Simulation summary

compound & symmetry & system & theory & remark & result \\
\hline
ScAl$_3$ & Pm$\bar{3}$m & vacancy-mediated migration of Fe, on the Al sublattice, in a pair with one Al vacancy & optB86b-vdW on r2SCAN geometries & not checked against measurements & vacancy–solute binding energy, positive for attraction -0.09 eV \\
the aqueous cleavage of the W-O bond of WO2(OH)-OWO2OH (a cluster model of WO3) by H2PO4⁻ & - & 3 further explicit waters, etchant at 1 mol/L, a path on which the metal first binds the new group & r2SCAN-D4/SMD//B3LYP-D4 & this method missed its lab check; in ωB97M-V/SMD it lies below a neighboring minimum, so is no barrier from that side; includes the metal's uptake of water; the metal may hold too few waters; forms with a further bridge, which can be much lower, were left out & Gibbs energy of activation for TS1 measured from the separated reactants (W-O formation and H transfer, 25 °C) -43.8 kJ mol⁻¹ \\
*CH$_3$C(O)CHC(CH$_2$)O + *O → *CH$_2$C(O)CHC(CH$_2$)O + *OH on Mo(111) & - & - & rev-vdW-DF2 & - & C-H separation at the saddle point for the dissociating bond 1.44 Å; forming H-O bond distance at the TS 1.31 Å; ν$_{imag}$ of the transition state (magnitude, slab frozen) 1484 1/cm; net charge on the adsorbate at the saddle point (Bader partitioning) -2.51 e; ΔE$_{ZPE}$‡ for the forward reaction -0.14 eV \\
the aqueous cleavage of the Si-O bond of Si(NH2)2(OH)-OSiH3 (a cluster model of silicon oxynitride) by H3PO4 & - & 3 further explicit waters, etchant at 1 mol/L, associative path & ωB97M-V/C-PCM//B3LYP-D4 & this method missed its lab check & ΔG(INT3, adduct) vs. separated reactants at 25 °C -40.3 kJ mol⁻¹; ΔG(INT4) vs. separated reactants (adduct, 25 °C) 5.8 kJ mol⁻¹; Gibbs energy change from the separated reactants to the fifth transition state (Si–O bond rupture) at 25 °C 20.0 kJ mol⁻¹; Gibbs energy ΔG of the post-reactive complex relative to the reactants at infinite separation (25 °C) 7.1 kJ mol⁻¹ \\
gas-phase dissociative electron attachment e⁻ + Htriaz → CH3CHNNNHCH(CH3)2 + CH3⁻ & - & parent molecule: 1,3-diisopropyltriazene & ωB97M-V//ωB97X-D3(BJ) & not checked against measurements & thermochemical onset at 0 K 2.91 eV \\
AlClF$_2$/RuAl(100) (Al-terminated) & - & - & rev-vdW-DF2 & - & d$_{min}$(Al–Ru), adsorbate Al to surface Ru 2.51 Å; nearest-neighbor distance from adsorbate Al to surface Al 2.66 Å; d$_{min}$(F–Al), adsorbate F to surface Al 1.90 Å; r(Al–Cl) within the adsorbate 2.14 Å; largest Al-F bond length inside the adsorbate 1.82 Å \\
one Sb-for-Si substitution 3.2 Å deep in Mo$_3$Si(110) with Si termination & - & - & rev-vdW-DF2 & - & height of Sb relative to the top atomic plane of the clean surface -3.18 Å; off-center displacement of Sb 0.05 Å; minimum Sb–Mo interatomic distance 2.72 Å; Bader net atomic charge Q(Sb) -0.39 e; greatest distance moved by a host atom 0.14 Å \\
gas-phase dissociation GeMe(NMe2)⁻ → GeMe⁻ + NMe2 & - & - & ωB97M-V//ωB97X-D3(BJ) & not checked against measurements & dissociation energy D_0 2.57 eV \\
(La,Ge):HfO$_2$, tetragonal P42/nmc, 12.5% La plus 6.25% Ge cation-site substitution with compensating vacancies on 3.12% of O sites & - & no applied stress, one SQS realization with cell contents Hf$_{26}$La$_4$Ge$_2$O$_{62}$ & r2SCAN+rVV10 & the tetragonal cell is distorted, and is tetragonal only on average & effective number of nearest neighbors of O 3.0; average length of bonds to O 2.107 Å \\
the gas-phase oxidative addition Pt(CH3)2(cod) + H2O → PtH(CH3)2(cod)(OH) & - & cod: 1,5-cyclooctadiene & ωB97X-D3(BJ) & the path may end in a higher isomer of the product & Hirshfeld (stockholder) charge of platinum in the product 0.50 e \\
pair of neutral Cu and Ga atoms in vacuum & - & lowest state found, E(AB) − E(A) − E(B) & scalar-relativistic PBE0 & not checked against measurements & interaction energy at a separation of 0.6 Å 770.3 eV; interaction energy at a separation of 0.7 Å 451.5 eV; interaction energy at a separation of 0.8 Å 268.2 eV; interaction energy at a separation of 0.9 Å 163.2 eV; interaction energy at a separation of 1 Å 98.18 eV; interaction energy at a separation of 1.1 Å 59.15 eV \\
F on O's site in amorphous In-Ga-Zn oxide (In:Ga:Zn = 3:1:1) & - & at an O site originally bonded to Zn at 1.92 Å, In at 2.06 Å, In at 2.08 Å, Fermi level at the conduction band minimum, against ½F2 and ½O2 & DD-PBE0 & a learned potential made the glass; not checked against measurements; one site in one model; the ion has left its site, so it's more like an interstitial near a neutral vacancy & E^f (q = -1) -0.56 eV \\